DFT results

Formula & Space group & Case & Functional & Remark & Result \\
\hline
a-InGaO (In:Ga = 2:1) & - & O atom (bonded to 4 In; 3.96 Å from the defect) at interstitial H (charge +1; as a hydroxyl; nearest metals In at 2.5 Å, In at 2.6 Å, In at 2.7 Å, In at 2.7 Å and Ga at 3.2 Å) & LAK on r2SCAN geometries & such values missed their lab check; a learned potential made the glass & C_Q (e²qQ/h) of ¹⁷O -2.63 MHz \\
Ru substituting for Sc at the coincidence interface of Al3Sc(111) with two sheets of graphene & - & one solute atom per 0.87 nm², matched at 3:16 surface cells, rotated by 30°, graphene strained by 1.8% and 1.8% & r2SCAN+rVV10 & the same calculation in r2SCAN missed its lab check; an idealized interface, with no sites tried inside the graphene & Rice-Wang strengthening energy per solute atom (positive = strengthening, negative = embrittling), solute remaining on the Al$_{3}$Sc surface -0.02 eV; change in interfacial work of separation ΔW$_{sep}$ per area, solute on the Al$_{3}$Sc side after fracture 0.00 J m⁻² \\
the gas-phase protolysis Cu(P(CH3)3)Cp + HCOOH → Cu(P(CH3)3)(HCOO) + CpH & - & - & ωB97M-V//ωB97X-D3(BJ) & - & Eckart-barrier tunneling enhancement factor at the highest saddle point at 100 °C 2.8; Eckart-barrier tunneling enhancement factor at the highest saddle point at 200 °C 2; Eckart-barrier tunneling enhancement factor at the highest saddle point at 300 °C 1.6; Eckart-barrier tunneling enhancement factor at the highest saddle point at 400 °C 1.4 \\
bare NiSi(010), in the setting Pnma, whose b is the shortest axis & - & C atom (bonded to 3 H and C; one of 4 alike) of intact adsorbed Si(OEt)4, coverage 0.44 per nm² & r2SCAN ΔSCF on r2SCAN+rVV10 geometries & its lab check passed, but had no case like this; the thin slab distorts; the surface is metastable, as it has a lower form & C 1s BE (vs. E$_{F}$, one-point calibration to experiment) 285.55 eV \\
the reaction Mo(N(CH3)2)4* → Mo(N(CH3)2)3* + N(CH3)2* on Mo(321) precovered with 5.4 CH3 per nm² & - & 1.67 nm² cell & RPBE//rev-vdW-DF2 & the layer rearranges into a higher form than its reference, and a lower one may exist; the search may have missed a lower arrangement of the layer; the reactant is unbound in this method, so this means little & reaction barrier measured from the adsorbed reactant 0.08 eV \\
clean C54-TiSi$_{2}$(001) & - & C atom (in C6H18N3Ti; bonded to 3 H and N; 5.1 Å above the adsorbate-free surface's top heavy atom; one of 5 alike) of reacted TiCp(NMe2)3 (split into C6H18N3Ti (on Si and Ti) and C5H5 (on Ti)), surface coverage 0.64 nm⁻² & r2SCAN ΔSCF on r2SCAN+rVV10 geometries & not checked against measurements; the thin slab distorts; the surface is metastable, as it has a lower form; other products may be lower & initial-state part of the C 1s shift (relative to C bonded to 3 H and N in gaseous TiCp(NMe2)3, after adding the adsorbate-free surface's work function) 0.67 eV \\
surface-chlorinated monoclinic HfO$_{2}$($\bar{1}$11) (Cl coverage: 9.2 atoms/nm²) & - & reaction Hf(NH2)3* + Cl* + NH3(g) → Hf(NH2)4* + HCl(g) at a top Hf atom (originally bonded to 4 O and 3 Cl), lateral cell area of 1.31 nm² & ωB97M-V//r2SCAN+rVV10 & not checked against measurements; includes the strain of a crowded layer; may include a rearrangement of the surface & ligand uptake energy (negative = exothermic) 0.56 eV \\
surface reaction MoI* + H* → Mo* + HI* on the Si-terminated Mo$_{5}$Si$_{3}$(110) surface & - & - & harmonic transition-state theory on optB88-vdW//rev-vdW-DF2 & the same calculation in rev-vdW-DF2 missed its lab check on barriers; the path's real top is probably higher; only an estimate, as no saddle converged & log10(k$_{f}$/s⁻¹) at 200 °C, per site at unit coverages -15.4; log10(k$_{f}$/s⁻¹) at 300 °C, per site at unit coverages -10.3; log10(k$_{f}$/s⁻¹) at 400 °C, per site at unit coverages -6.7; log10 k$_{b}$ (s⁻¹ per site, unit coverages) at 300 °C 11.9 \\
loss of one H atom from adsorbed (CH$_{3}$)$_{3}$CNH$_{2}$ to the Rh(111) surface, leaving CH$_{3}$C(CH$_{2}$)(CH$_{3}$)NH$_{2}$* and H*, at a PF$_{3}$ precoverage of 3.0 per nm² & - & simulation cell of 1.01 nm² in the surface plane & rev-vdW-DF2 & this method missed its lab check on clean surfaces' barriers & reaction barrier measured from the adsorbed reactant 0.81 eV; E$_{TS}$(covered) − E$_{TS}$(clean), both relative to the gas phase -0.07 eV \\
MoBr$_{4}$ on the Si-terminated tetragonal MoSi$_{2}$(112) surface at an initial H coverage of 7.3 atoms/nm² & - & simulation cell of 1.24 nm² in the surface plane & optB88-vdW//rev-vdW-DF2 & the same calculation in rev-vdW-DF2 missed its lab check on clean surfaces; the surface itself rearranges; the layer rearranges into a higher form than its reference, and a lower one may exist & adsorption energy ΔE$_{ads}$ (exothermic negative) -1.74 eV \\
a-InZnO (In:Zn = 1:2) & - & O atom (of a hydroxyl; neighbours Zn at 1.99 Å (which has 4 O), Zn at 2.03 Å (4 O), Zn at 2.12 Å (6 O); H at 0.986 Å; 0.99 Å from the defect) at interstitial H (charge +1; as a hydroxyl; nearest metals Zn at 2.3 Å, Zn at 2.4 Å, In at 2.5 Å, Zn at 2.5 Å and Zn at 2.6 Å), 1 eV smearing, energy calibration from the experimental ZnO peak position & r2SCAN with a full core hole & such values missed their lab check; a learned potential made the glass & leading-edge position of the O K-edge XAS at σ$_{abs}$ = 0.25 Mb 533.60 eV; O K-edge XAS intensity-weighted average energy (IWAE, 528–548 eV) 539.59 eV; X-ray energy at which the O K-edge absorption has its only peak 539.0 eV \\
rs-AlN with 16.7 cation% Ca and 16.7 cation% Sn & - & fully relaxed, single Al$_{32}$Ca$_{8}$Sn$_{8}$N$_{48}$ SQS & HSE06 on r2SCAN+rVV10 geometries & the same calculation in r2SCAN+rVV10 missed its lab check & energy above the wurtzite phase 354.5 meV per formula unit \\
otherwise H-terminated Ge(001)-(2×1) & - & reaction SnH2* → Sn* + H2(g) (elimination from an adsorbed fragment; the group's H leaves with one of its own H atoms) bridging neighbouring atoms of two dimers in one row (Ge and Ge), 2.56 nm² slab cell & HSE06-D3(BJ)//r2SCAN+rVV10 & not checked against measurements; includes a rearrangement after desorption & energy of desorption of the gaseous product -0.30 eV \\
3C-SiC & F$\bar{4}$3m, #216 & substitutional Co impurity at the Si site, 3C polytype, charge 0, spin 1/2, about Cs symmetry, nucleus: C with 3 Si at 1.85 to 1.86 Å and 1 Co at 1.94 Å, 1.94 Å from the atom with the most spin & DD-PBE0 on HSE06 geometries & - & carbon-13 contact hyperfine coupling 28.9 MHz; b(¹³C) (where A∥ = a + 2b) 13.7 MHz; spin density integrated over the atom's Voronoi cell 0.123 electrons \\
α-cristobalite SiO$_{2}$(101) with a single-silanol density of 4.9 nm⁻² & - & band of the antisymmetric C-H stretch of CH3 bonded to N (the higher in wavenumber of 2 such; 3 modes per cell) at the reacting site after the step O-SiMe3* + ZrCp(NMe2)3 → O-Zr(C5H5)(NMe2)2* + SiMe3(NMe2) (earlier: SiMe3(NMe2) binds at O-H and loses NMe2 as HNMe2), lateral cell size 1.6 nm² & r2SCAN+rVV10 & the product may have lower forms & average interatomic distance in the bonds that stretch 1.093 Å; Cartesian force constant of the bonded pair projected onto the bond axis 29.8 eV/Å² \\
bare Co(0001) slab & - & O atom (bonded to C, and to Co of the surface; one of 2 alike) of intact adsorbed CoCp(CO)2, surface coverage 1.19 nm⁻² & r2SCAN+rVV10 & - & d_O-C 1.23 Å; O–Co bond length to the surface 2.14 Å; z coordinate relative to the highest non-hydrogen atom of the slab without adsorbate 2.1 Å \\
HCOOH adsorbed on Si(100)-(2×1), with one F on each dimer atom & - & coverage 0.85 per nm², reacted: 1 of its O on 1 Si, its C on 1 Si, inserted into a surface bond, and in the surface 1 Si-Si bond opened & rev-vdW-DF2//r2SCAN+rVV10 & not checked against measurements; other products may be lower & ΔE$_{ads}$, reactive, from the gas phase (exothermic < 0) -1.20 eV \\
gas-phase reaction Mo((CH3)3CN)2(N(CH3)2)2 + SiH3OH → Mo((CH3)3CN)2(N(CH3)2)(OSiH3) + HN(CH3)2 & - & second reactant: a molecular model of a lone silanol, in its smallest model; surface modeled: silica & transition-state theory with Eckart tunneling on r2SCAN-D4//ωB97X-D3(BJ) & not checked against measurements; overstated, as the saddle lies below the reactants & common logarithm of the high-pressure limiting rate coefficient in cm³ molecule⁻¹ s⁻¹ at 100 °C -14.2; common logarithm of the high-pressure limiting rate coefficient in cm³ molecule⁻¹ s⁻¹ at 200 °C -14.6; common logarithm of the high-pressure limiting rate coefficient in cm³ molecule⁻¹ s⁻¹ at 300 °C -14.8; common logarithm of the high-pressure limiting rate coefficient in cm³ molecule⁻¹ s⁻¹ at 400 °C -15.0 \\
bare Cu(111) slab & - & Cl atom (in Cl3W; bonded to W; one of 3 alike) of the adsorbed product of the step WCl4* → WCl3* + Cl* (earlier: WCl5 dissociates at its bond to Cl), surface coverage 1.14 nm⁻² & r2SCAN ΔSCF on r2SCAN+rVV10 geometries & its lab check passed, but had no case like this; the product may have lower forms & Cl 2p3/2 BE (vs. E$_{F}$, one-point calibration to experiment) 198.66 eV \\
Nd-doped, O-deficient tetragonal ZrO$_{2}$ (P42/nmc) with Nd on 6.25% of cation sites and compensating vacancies on 1.56% of O sites & - & in-plane lattice fixed to the polar phase's (001) plane at -2% biaxial strain, most stable orientation of this phase, one Zr$_{30}$Nd$_{2}$O$_{63}$ special quasirandom structure & r2SCAN+rVV10 & not checked against measurements & orientationally averaged ε$_{∞}$ 5.06 \\
clean AlN(10-10) & - & reaction Al(CH3)3(g) → Al(CH3)2* + CH3* (dissociative adsorption; Al(CH3)2 goes to the N atom and CH3 to the Al atom) at two top atoms that face each other across a trough (bare Al and bare N), 1.23 nm² cell & r2SCAN+rVV10 & - & zero-point energy correction to the adsorption energy before reaction 0.02 eV; ZPE(product) − ZPE(separated reactants) 0.01 eV \\
tetragonal Nb$_{4}$N$_{3}$ & I4/mmm, #139 & B bound to the Nb vacancy, the lowest of the inequivalent Nb sites, B next to 5 Nb, including the vacancy's formation, B taken from α-rhombohedral B, removed Nb referred to the pure element & PBEsol on rescaled r2SCAN geometries & not checked against measurements; a site further from the vacancy may bind it more & solution energy without ZPE correction 1.18 eV \\
NH$_{2}$-treated Si dangling bond (N3 back-bonded) near the Si$_{3}$N$_{4}$/GaN interface on the polar faces & - & depth 1.0 Å in a-Si$_{3}$N$_{4}$ from interface 2 with the N face (000$\bar{1}$) of GaN & HISS & one site in one model; the site was built around H, so may be tight; a lower structure may be missing; not checked against measurements & NH$_{2}$ binding energy (positive = bound) vs. the free radical, charge state 0 before and after 4.43 eV; binding energy relative to an isolated NH$_{2}$ radical (positive if bound), E$_{F}$ at the middle of the GaN gap 3.10 eV; NH$_{2}$ binding energy (positive = bound), free-radical reference, Fermi level at the bottom of the GaN conduction band 4.17 eV \\
a-Y$_{2}$O$_{3}$ & - & one H2 molecule, at one cell's bottleneck, in a ring of 5 Y and 5 O atoms, centred 1.3 Å from the nearest atom of the undisturbed glass, closest contact H to O 1.81 Å & r2SCAN+rVV10 & a learned potential made the glass; bonds of the glass change; for the intact gas, which may also react with the glass & jump distance 4.9 Å; maximum host-atom displacement between the endpoints of the migration step 0.3 Å; single-hop migration barrier from the shallower site (coarser settings) 1.32 eV; migration energy E$_{m}$ for that individual jump from its deeper side, computed with coarser settings 1.55 eV \\
cubic Ga$_{7}$AlAs$_{8}$ & F$\bar{4}$3m, #216 & substitutional W impurity at the Al site, alloy with an ordered atomic arrangement & hybrid DFT (HSE06) & a charge may not be stable & lower limit of the stable charge states -1 e \\
a-InGaZnO (In:Ga:Zn = 2:3:1) & - & O atom (of a hydroxyl; neighbours Zn at 2.02 Å (which has 4 O), In at 2.19 Å (6 O), In at 2.25 Å (6 O); H at 1.017 Å; 1.02 Å from the defect) at interstitial H (charge +1; as a hydroxyl; nearest metals Ga at 2.5 Å, In at 2.6 Å, Zn at 2.7 Å, In at 2.8 Å and Ga at 2.8 Å) & DFT (r2SCAN) & such values missed their lab check; a learned potential made the glass & C_Q (e²qQ/h) of ¹⁷O -3.47 MHz; quadrupole asymmetry parameter η 0.34 \\
cubic MgO & Fm$\bar{3}$m, #225 & pair made of a substitutional Li impurity at the Mg site and a substitutional Ti impurity at the Mg site, lowest formation energy configuration for each q & hybrid DFT (HSE06) & not checked against measurements & acceptor ionization energy (−/0) 5.40 eV; pressure coefficient of ε(0/-1) − E$_{V}$ 20 meV/GPa; d[E$_{C}$ − ε(0/-1)]/dP 44 meV/GPa \\
S diffusion into the Si-terminated CoSi$_{2}$(111) surface & - & S coverage 2.0 atoms/nm², from the most stable surface site to the most stable subsurface site up to 2.58 Å deep & rev-vdW-DF2 + harmonic transition-state theory & not checked against measurements; the thin clean slab is slightly more stable with its upper planes slid; a lower route may have been missed; the saddle leads to a state with a displaced host atom & decadic logarithm of the 200 °C rate coefficient in s⁻¹ -34.3; decadic logarithm of the 300 °C rate coefficient in s⁻¹ -26.2; decadic logarithm of the 400 °C rate coefficient in s⁻¹ -20.5 \\
one excess Ag atom in hydrogenated a-SiN at 20 at.% H & - & charge: 0, configurational average over supercells & DFT (r2SCAN) & not checked against measurements; the glass is a bond-switching model; charge or spin leaves the guest in some cells; the glass settles at the lowest site, which raises the barrier & overall barrier to travel 10 Å from the most stable position 1.81 eV \\
amorphous In-Zn oxide (In:Zn = 1:1) & - & O atom (bonded to 3 In and 1 Zn; 2.93 Å from the defect) at an O vacancy with one H 2.3 Å away (charge -1; as H on metal; the missing O was bonded to 1 In and 3 Zn; the metals nearest to the vacant site are In at 1.5 Å, Zn at 1.7 Å, Zn at 1.9 Å, Zn at 2.4 Å and Zn at 3.4 Å) & LAK on r2SCAN geometries & such values missed their lab check; a learned potential made the glass; it may ionize in a larger cell; metals trap two of the electrons, and in HSE06 such forms are almost never as stable as charge +1 & C_Q (e²qQ/h) of ¹⁷O 2.84 MHz \\
reaction Ta(HN(CH3)2)(N(CH3)2)4(NH2)* → Ta(N(CH3)2)4(NH2)* + HN(CH3)2* on N-terminated ε-TaN(10-11) & - & - & RPBE//rev-vdW-DF2 & - & reaction barrier measured from the adsorbed reactant 0.12 eV \\
Hf$_{0.5}$Zr$_{0.5}$O$_{2}$:Be (Pca2₁, 3.12% cation-site substitution, 1.56% of O sites vacant for charge balance) & - & biaxially strained (0%) (111) film, single Zr$_{16}$Hf$_{15}$BeO$_{63}$ SQS, coherent polarization reversal, O-crossing path through Pbcm (cation planes traversed) & DFT (PBEsol) & the same calculation in r2SCAN+rVV10 missed its lab check; real films switch at far lower fields & intrinsic coercive field from max. dE/dP along the path, forward switching 15.4 MV/cm; intrinsic coercive field from the maximum slope of the switching path, backward 15.2 MV/cm \\